r²SCAN+rVV10 gives C₁₀H₁₀N₄S in P1̄ an energy spacing of the two uppermost valence bands of 0.13 eV.
r²SCAN+rVV10 predicts that SnSe2 in R-3m has an energy spacing of the two uppermost valence bands of 0.23 eV.
r2SCAN meta-GGA gives LiVN2 in I-42d an energy spacing of the two uppermost valence bands of 0.23 eV.
r2SCAN meta-GGA predicts that Na2CeCu2S4 in C2/m has an energy spacing of the two uppermost valence bands of 0.33 eV.